Computed values

Fe8 Hf6 Si7 V8 (Fm-3m) / GGA-PBE / formation energy: -0.40 eV per atom
ordered Hf<sub>0.375</sub>Ti<sub>0.625</sub>N (P2/m), biaxial ε<sub>∥</sub> = +3%, (001) plane / RPBE / density of states within about 0.4 eV of the Fermi level: 0.417 states/eV per atom
ordered SnGeTe<sub>2.25</sub>S<sub>0.75</sub> (P1), -3% uniaxial deformation along [100] / GLLB-SC (remark: doubtful: the k-points may have missed a band edge, or a crossing of bands) / calculated band gap: 0.61 eV
Ba3 Bi1 Na1 O6 (R-3c) / LDA / hole mass (harmonic mean over directions): 1.961 m_e
RbC8 (Fddd), +2.4% uniaxial strain along [010] / revPBE (remark: doubtful) / density of states within about 0.4 eV of the Fermi level: 0.184 states/eV per atom
Pt3 Zn1 (Pm-3m), constrained to the Pt<sub>3</sub>Sn lattice / CHGNet 0.3.0 (machine-learned potential) / shear modulus (Hill average): 5.48 GPa / Young's modulus (Hill average): 16.26 GPa / elastic constant C11: 169.0 GPa / elastic constant C12: 161.3 GPa / elastic constant C44: 6.91 GPa / Poisson's ratio (Hill average): 0.483
boron nitride, atomically thin sheet / LDA / calculated smallest direct gap: 4.514 eV
ordered Ba<sub>0.5</sub>Sr<sub>0.5</sub>RuO<sub>3</sub> (Amm2) / GGA-PBE / lattice constant a: 7.537 Å / lattice constant b: 3.281 Å / lattice constant c: 10.47 Å / density: 6.707 g/cm³ / mean distance to the nearest neighbour: 2.132 Å / shortest distance from Sr to its first shell of neighbours: 2.553 Å
AlIn3As4 (P-43m), on the lattice of AlGa3As4 / HSE06@PBE / calculated smallest direct gap: 1.983 eV
ordered Ge<sub>0.875</sub>Si<sub>0.125</sub> (P3m1), -0.75% uniaxial deformation along [11-20] / PET-OMAD-S (machine-learned potential) / energy relative to the unstrained cell: 0.466 meV/atom / uniaxial stress, positive in tension: -0.872 GPa
In1 La1 Li2 (Fm-3m) / AM05 / density of states within about 0.2 eV of the Fermi level: 0.278 states/eV per atom / mean Fermi velocity: 3.700 10⁵ m/s
C4 Cr3 Hf3 (P-3m1), external pressure of 5 GPa / GGA-PBEsol / net magnetic moment: 0.38 μB per atom
O9 Sn1 Sr3 Zr2 (P4/mmm) / GGA-PBEsol / formation energy: -3.02 eV per atom
ZrSnS4, sheet, +2.4% uniaxial strain in its plane, at right angles to a shortest lattice vector / LDA (remark: doubtful: the gap is so narrow that the bands may be crossed or inverted) / calculated smallest direct gap: 0.649 eV
Fe2 Ge1 O4 (Fd-3m) / GGA-PBEsol / net magnetic moment: 1.14 μB per atom
γ-silicon nitride (Fd-3m), biaxial ε<sub>∥</sub> = +1.5%, (001) plane / LDA / mean electron effective mass: 0.38 electron masses [observed: Si3N4 (amorphous): electron mass 0.5 m_e (film, approximate value)]